Calculated properties

- MgMnSi (P4/nmm, no. 129), neutral V_Mg, simulation box of 24 atoms: r²SCAN near-Fermi-level density of states (DOS, window half-width ≈ 0.4 eV) 0.519 states/eV per atom, spin polarization near EF -14.40 %, net magnetic moment of the simulation cell (spin only) 20.15 μB, max. atomic spin moment ms 2.775 μB
- HgYb (Pm-3m, no. 221), (110)-oriented surface, 15.6 Å slab: HSE06 (remark: doubtful: it includes the strain energy of another functional's geometry) surface formation energy 0.70 J m⁻²
- La438 (I4/mmm, no. 139), Te_Ni (site 2 of 2), site fraction 1/6: HSE06 (remark: doubtful: it includes the strain energy of another functional's geometry) substitution energy E_sub -0.93 eV
- HfN6Ta2Zr3 (Cm, no. 8), neutral Hf_Ta (site 1 of 2), simulation box of 36 atoms: r²SCAN near-Fermi-level density of states (DOS, window half-width ≈ 0.4 eV) 0.317 states/eV per atom
- AsB4NP2 (Cm, no. 8), (010)-oriented surface, 6.1 Å slab: PBEsol calculated min. direct gap 1.230 eV
- Fe5Ni, (010) slab, ≈15-Å-thick layer, film plane {110} in the underlying cubic frame, outermost Fe exchanged for Mn: PBEsol (remark: doubtful) magnetization M 0.58 μ_B/atom
- Cd4HgS4Te (Cm, no. 8): HSE06 cell volume per atom 27.3 Å³ per atom
- Ge3La2SnZn4 (P-4m2, no. 115): MS0 near-Fermi-level density of states (DOS, window half-width ≈ 0.4 eV) 0.391 states/eV per atom
- Mg3HgTe2Se2 (Cmm2): PBEsol (remark: doubtful) static relative permittivity 10.9
- W2O3IBr3 (Cm): r2SCAN+rVV10 D_calc 6.145 g/cc, mean nearest-neighbour distance 2.189 Å, cell parameter a 15.03 Å, lattice constant b 7.408 Å, unit-cell parameter c 9.000 Å, conventional-cell β 122.4 °
- Ag7Au5 (Pmm2, no. 25), neutral V_Ag (site 2 of 5), 36-atom host supercell, Ag-rich regime: r²SCAN formation enthalpy 0.92 eV
- Mg2RhSr (R3m, no. 160), (11-20)-oriented surface, 6.9 Å slab: r2SCAN+SOC (remark: doubtful: it includes the strain energy of another functional's geometry) surface formation energy 0.80 J m⁻²
- Ba3Cu2Pt7 (R-3m, no. 166), neutral V_Cu, simulation box of 36 atoms: r²SCAN near-Fermi-level density of states (DOS, window half-width ≈ 0.4 eV) 0.404 states/eV per atom
- AuCuSn2 (P-3m1, no. 164), (10-10)-oriented surface, 3.7 Å slab: LDA vacuum work function 4.46 eV
- Fe13Ge3 (Pm-3m, no. 221), Mn_Ge, site fraction 1/6: MS1 (remark: doubtful: it includes the strain energy of another functional's geometry) substitution energy E_sub 0.67 eV
- AuIrSn4 (P4/mmm, no. 123), (101)-oriented surface, 11.3 Å slab: PBEsol near-Fermi-level density of states (DOS, window half-width ≈ 0.2 eV) 0.417 states/eV per atom
- BLaS3 (P21/m, no. 11): SevenNet-0 (machine-learned potential) VRH shear modulus G 13.68 GPa, Hill-averaged Young's modulus 36.53 GPa, polycrystalline Poisson's ratio ν (Hill average) 0.336, longitudinal sound velocity vl (polycrystalline) 3.850 km/s, polycrystalline transverse sound velocity 1.916 km/s, Debye characteristic temperature from elastic data 228.7 K
- Ag7Ca3Zn2 (C2/m, no. 12), neutral V_Zn, 36-atom cell, chemical potentials of the pure elements: r²SCAN (remark: doubtful) formation enthalpy 0.65 eV
- Cu3Au-type InPt3, Y_In, site fraction 1/8: optB88-vdW near-Fermi-level density of states (DOS, window half-width ≈ 0.4 eV) 0.696 states/eV per atom
- CN5Nb4Ti2 (P1, no. 1), neutral V_Nb (site 1 of 4), simulation box of 36 atoms: HSE06 near-Fermi-level density of states (DOS, window half-width ≈ 0.4 eV) 0.270 states/eV per atom
- Al8AsN2P4Sb (Fmm2, no. 42): PET-OMAD-S (machine-learned potential) longitudinal sound velocity vl (polycrystalline) 6.657 km/s, polycrystalline transverse sound velocity 3.476 km/s, Debye characteristic temperature from elastic data 438.4 K
- Pt2S5Se3Sn2 (P3m1, no. 156), Ga_Pt (next to 6 S), site fraction 1/6: SevenNet-l3i5+D3(BJ) (machine-learned potential) substitution energy E_sub -0.33 eV
- AgBaNaSe4Sn (I-4, no. 82): PET-MAD-S 1.6 (machine-learned potential) second-order elastic constant C44 14.18 GPa, polycrystalline Poisson's ratio ν (Hill average) 0.313, longitudinal sound velocity vl (polycrystalline) 3.192 km/s, polycrystalline transverse sound velocity 1.666 km/s, Debye characteristic temperature from elastic data 180.2 K
- tetragonal N3Nb4, Mg_Nb (4-fold site), site fraction 1/20: r²SCAN cell parameter a 4.386 Å, unit-cell parameter c 8.655 Å, average distance from the impurity site to the 4 nearest atoms 2.134 Å, relative change in volume per atom 0.019 %
- Mg4Sn3 (Immm, no. 71), (100)-oriented surface, 6.5 Å slab: PBEsol vacuum work function 3.85 eV
- Cu3EuMn4O12 (Im-3, no. 204), Ga_Mn, site fraction 1/8: r²SCAN (remark: not the ground state) near-Fermi-level density of states (DOS, window half-width ≈ 0.4 eV) 0.200 states/eV per atom, spin polarization near EF 74.09 %, net magnetic moment of the simulation cell (spin only) 40 μB, max. atomic spin moment ms 6.219 μB
- F2O6P2Te (P-3, no. 147): r2SCAN+D3(BJ) formation energy per atom -2.12 eV/atom
- GaHgITe, neutral Ga_Te in a sheet, simulation box of 36 atoms: r²SCAN net magnetic moment of the simulation cell (spin only) 1 μB, max. atomic spin moment ms 0.127 μB
- HIOPb (Pnma, no. 62), (010)-oriented surface, 4.2 Å slab: vdW-DF-C09 CBM depth below vacuum 2.77 eV
- BaCaGeS4 (P21/m, no. 11), Br_S (site 1 of 3), site fraction 1/16: LDA calculated highest occupied to lowest unoccupied eigenvalue gap 0.179 eV
- Cd2HgTe3 (C2, no. 5), neutral Cd_i, 24-atom cell, chemical potentials of the pure elements: r2SCAN+SOC (remark: doubtful: it includes the strain energy of another functional's geometry) formation enthalpy 0.89 eV
- Al2PdTi3 (Cmmm, no. 65): EAM (force field) (remark: doubtful: it relaxed to a cell whose proportions differ from the given one's by over 8%; without LO-TO splitting) ω_max(Γ) 286 1/cm